First-principles data

Calculations on Ge4NiOsY2 in Amm2, no. 38 with PBEsol yield a density of states within about 0.2 eV of the Fermi energy of 0.533 states/eV per atom, an isotropic shear modulus μ (Hill approximation) of 29.92 GPa, an E_Hill of 82.50 GPa, a Poisson's ratio νH in the Hill approximation of 0.379, a longitudinal sound velocity vl (polycrystalline) of 4.330 km/s and a transverse wave speed cT in a polycrystalline solid of 1.913 km/s.
With r²SCAN+rVV10, we obtain for Cd2MgPd5 in I4/mmm, no. 139 a density of states within about 0.2 eV of the Fermi energy of 0.211 states/eV per atom.
Calculations on Nb2PtSe6 in C2/m, no. 12 (biaxially strained by -1.6% in the (010) plane) with rev-vdW-DF2 yield a density of states within about 0.2 eV of the Fermi energy of 0.211 states/eV per atom, an energy relative to the unstrained structure of 4.154 meV/atom and an average of the two in-plane principal stresses (tension taken as positive) of -1.838 GPa.
With HSE12s, we obtain for Al4GaIr5 in P4/mmm, no. 123 ([110], [001] shear strain component = +4.5%) a density of states within about 0.2 eV of the Fermi energy of 0.182 states/eV per atom, an energy relative to the unstrained structure of 11.62 meV/atom and a shearing stress (τ) of 6.185 GPa.
Calculations on AlTi5 in P-62m, no. 189 with LDA yield a density of states within about 0.2 eV of the Fermi energy of 0.928 states/eV per atom.
Calculations on CSi7 in P-4m2, no. 115 (+1.5% strain applied along the [110] axis) with GFN1-xTB (tight binding) yield a density of states within about 0.2 eV of the Fermi energy of 0.035 states/eV per atom, an energy relative to the unstrained structure of 1.363 meV/atom and a uniaxial stress σ (positive in tension) of 1.600 GPa.
Calculations on P4PdSn3 in I-42m, no. 121 with SG4 yield a density of states within about 0.2 eV of the Fermi energy of 0.086 states/eV per atom.
With LDA, we obtain for GeNSc3 in Pm-3m, no. 221 (at 12 GPa) a density of states within about 0.2 eV of the Fermi energy of 0.495 states/eV per atom.
Calculations on Au3BiTe4 in C2/m with r²SCAN yield a density of states within about 0.2 eV of the Fermi energy of 0.309 states/eV per atom.
With SCAN+rVV10, we obtain for GdAu6Si2 in P4/mmm (remark: doubtful: it relaxed to a cell whose proportions differ from the given one's by over 8%) a density of states within about 0.2 eV of the Fermi energy of 0.329 states/eV per atom, a spin polarisation near the Fermi level of 3.60 % and a maximum local spin moment of 6.896 μ_B.
With PBEsol, we obtain for Au3CuIn2 in P3m1, no. 156 (cell parameters taken from Au3AgIn2) a density of states within about 0.2 eV of the Fermi energy of 0.345 states/eV per atom.
Calculations on CoHf2Si2 in C2/m, no. 12 with r²SCAN yield a density of states within about 0.2 eV of the Fermi energy of 0.600 states/eV per atom.
With optPBE-vdW, we obtain for Co2PtAl4 in R-3m a density of states within about 0.2 eV of the Fermi energy of 0.401 states/eV per atom.
With PBEsol, we obtain for VPt4Si5 in P3m1 a density of states within about 0.2 eV of the Fermi energy of 0.385 states/eV per atom.
With r²SCAN-L, we obtain for Hf2IrRhPd2Ga2 in P-4m2 a density of states within about 0.2 eV of the Fermi energy of 0.586 states/eV per atom.
Calculations on Cl3HgK in Pm-3m, no. 221 with LDA yield a density of states within about 0.2 eV of the Fermi energy of 0.147 states/eV per atom.